- BiF6Y (Fm-3m): GAM direction-averaged hole mass m_h (harmonic mean) 0.832 m_0
- Hf3S4Se2 (Cm): TASK direction-averaged hole mass m_h (harmonic mean) 0.393 m_0
- Ba3O9Sc4 (R-3): GAM (remark: doubtful) direction-averaged hole mass m_h (harmonic mean) 1.641 m_0
- Ag2CdSeSiTe3 (Cm): r2SCAN (remark: doubtful) direction-averaged hole mass m_h (harmonic mean) 0.245 m_0
- ordered Mg0.5Cd0.25Zn0.25Se0.5S0.5 (Amm2): OFR2 direction-averaged hole mass m_h (harmonic mean) 0.465 m_0, mixing enthalpy with respect to Amm2 Mg2CdZnSe4 and Amm2 Mg2CdZnS4 7.636 meV per atom
- Ge2H3NaO5 (P1): HSE06 (remark: doubtful) direction-averaged hole mass m_h (harmonic mean) 2.363 m_0
- LaAlF6 (R-3): r2SCAN (remark: doubtful) direction-averaged hole mass m_h (harmonic mean) 5.845 m_0
- CaO5TeZn (C2/c): r2SCAN (remark: doubtful) direction-averaged hole mass m_h (harmonic mean) 1.987 m_0
- NaBaTeF (P4/nmm): N12 (remark: doubtful) direction-averaged hole mass m_h (harmonic mean) 0.719 m_0
- Au2ClHRb4 (P2/m): HISS (remark: doubtful) direction-averaged hole mass m_h (harmonic mean) 0.976 m_0
- AlHfIrMg (F-43m): r2SCAN direction-averaged hole mass m_h (harmonic mean) 0.613 m_0, median energy of optical excitations 3.705 eV
- ordered Mg0.75Zn0.25S0.25Te0.75 (R3m): r2SCAN direction-averaged hole mass m_h (harmonic mean) 0.394 m_0
- BaBiAsO6 (P312): LDA (remark: doubtful) direction-averaged hole mass m_h (harmonic mean) 4.641 m_0
- As4BeGe2Mg (I-4): BEEF-vdW direction-averaged hole mass m_h (harmonic mean) 0.149 m_0
- ordered NaMgAs0.5Sb0.5 (P4mm): PBEsol direction-averaged hole mass m_h (harmonic mean) 0.432 m_0, G_H 18.35 GPa, polycrystalline Young's modulus (Hill) 46.11 GPa, elastic stiffness constant C11 70.85 GPa, elastic stiffness constant C12 6.64 GPa
- HfO7Si2Sn (C2): r2SCAN (remark: doubtful) direction-averaged hole mass m_h (harmonic mean) 1.939 m_0
- AuSeSrTe2Y (Cmcm): r2SCAN direction-averaged hole mass m_h (harmonic mean) 0.295 m_0
- Au3F7Si (Cm): r2SCAN (remark: doubtful) direction-averaged hole mass m_h (harmonic mean) 1.600 m_0
- CuNa2S4Sb (I-42m): HSE06 (remark: doubtful) direction-averaged hole mass m_h (harmonic mean) 1.129 m_0
- CaF6HgMg (Imm2): r2SCAN (remark: doubtful) direction-averaged hole mass m_h (harmonic mean) 3.917 m_0
- Cd3Mg3S2Se4 (P-3m1): LDA (remark: doubtful: the gap is so narrow that the bands may be inverted) direction-averaged hole mass m_h (harmonic mean) 0.536 m_0
- Al4GaInTe6 (Cm): rVV10 direction-averaged hole mass m_h (harmonic mean) 0.341 m_0, G_H 12.65 GPa, polycrystalline Young's modulus (Hill) 32.14 GPa, Γ-point frequency of the computational cell's topmost phonon branch 400.3 cm-1, mixing enthalpy with respect to C2/m GaAl2Te3 and C2/m InAl2Te3 2.763 meV per atom, VRH Poisson's ratio 0.270
- As2Au6O6SSe (R3): rMS-RPBEl direction-averaged hole mass m_h (harmonic mean) 1.377 m_0
- Al7P4Sb3 (R3m): r2SCAN direction-averaged hole mass m_h (harmonic mean) 0.308 m_0